Compound, Symmetry, System, Method, Surface energy σ [J m⁻²]
TaPt3, P21/m, (10-1) surface, r2SCAN, 2.10